When CoSBr (Pmmn) is calculated with WC (remark: doubtful: it includes the strain energy of another functional's geometry), the ΔH<sub>f</sub> is -0.57 eV per atom.

When ordered InTe₀.₂₅Se₀.₂₅S₀.₅ (P3m1) is calculated with r²SCAN+D3(BJ)-ATM, the stiffness matrix element C33 is 28.76 GPa, the stiffness matrix element C44 is 9.09 GPa, the maximum phonon frequency at Γ (simulation cell) is 262.0 cm-1 and the excess enthalpy over a mechanical mixture of P3m1 In<sub>2</sub>SeS and P3m1 In<sub>2</sub>TeS is 5.714 meV per atom.

We ran r2SCAN meta-GGA on Zn4Zr2SiGeN8 (P1) and found that its calculated band gap E<sub>g</sub> is 2.74 eV.

We ran r2SCAN meta-GGA on the (11-20) facet of PtNi (P-6m2, hexagonal) (9.4 Å thick film) and found that its DOS within ~0.2 eV of E<sub>F</sub> is 0.884 states/eV per atom, its spin polarisation near the Fermi level is -59.71 % and its maximum local spin moment is 1.052 μB.

We ran DFT-LDA on the (110) surface of TiGeSi (F222) (4.3 Å film) (remark: doubtful: it includes the strain energy of another functional's geometry) and found that its surface formation energy is 1.98 J/m².

We ran DFT (PBE) on a Sc substitutional on Zr (Sc<sub>Zr</sub>) in NbZrF<sub>6</sub> (Fm-3m, cubic) (sublattice concentration 1/4) (remark: doubtful) and found that its DOS within ~0.4 eV of E<sub>F</sub> is 0.835 states/eV per atom.

When neutral Pd on the Ru site (Pd<sub>Ru</sub>) in PdRuSi<sub>4</sub> (R-3m, rhombohedral) (24-atom simulation cell, with respect to the elemental phases) is calculated with DFT (PBE) (remark: doubtful: it includes the strain energy of another functional's geometry), the formation energy E<sub>f</sub> is 0.04 eV.

When Hg2STe (R3m) is calculated with DFT (PBEsol), the volume per atom is 29.9 Å³ per atom.

When the (100) facet of ZnMgO<sub>2</sub> (Pmn2<sub>1</sub>, orthorhombic) (9.9 Å thick film) is calculated with PBE0@PBE, the EA is 3.09 eV.

We ran DFT (PBE) on fcc Sn and found that its DOS within ~0.2 eV of E<sub>F</sub> is 0.547 states/eV per atom and its ⟨v<sub>F</sub>⟩ is 14.55 10⁵ m/s.

We ran WC on the neutral Ga vacancy (V<sub>Ga</sub>) in rock-salt GaN (supercell size: 32 atoms) (remark: doubtful: the moment doesn't fit the electron count, so bands are partly filled on this k-mesh) and found that its total spin moment per cell is 1.394 μB and its maximum local spin moment is 0.119 μB.

When the neutral S vacancy (Vac<sub>S</sub>) (4-fold site) in V<sub>4</sub>GeS<sub>8</sub> (I-4m2, tetragonal) (26-atom simulation cell, with respect to the elemental phases) is calculated with DFT (PBE), the formation energy E<sub>f</sub> is 1.61 eV.

When Si2GeN4 (Fd-3m) is calculated with DFT (PBE), the volume per atom is 9.0 Å³ per atom.

We ran r2SCAN meta-GGA on a two-dimensional (2D) nanosheet of TiHfSe<sub>4</sub> (C2/m, monoclinic) (1 layer thick) and found that its calculated band gap E<sub>g</sub> is 0.19 eV.

When NaCl-type CsBr is calculated with PET-OMat-S (machine-learned potential), the arithmetic mean of the Voigt and Reuss shear moduli is 5.17 GPa, the Hill Young's modulus E<sub>H</sub> is 13.36 GPa, the stiffness matrix element C11 is 23.53 GPa, the stiffness matrix element C12 is 4.34 GPa, the stiffness matrix element C44 is 3.33 GPa and the Hill-averaged Poisson ratio is 0.292. In experiments on CsBr (CsCl type, Pm-3m), the Poisson's ratio is 0.263 (single crystal, 286 K, Hill average of single-crystal constants, ultrasonic pulse). In experiments on CsBr (cubic, Pm-3m), the shear modulus is 8.8 GPa (293 K, polycrystal average from single-crystal data) and the Young's modulus is 23 GPa (polycrystal, 293 K).

We ran DFT-LDA on a two-dimensional (2D) nanosheet of BN (P-6m2, hexagonal) (1 layer thick) and found that its cleavage energy is 0.16 J/m².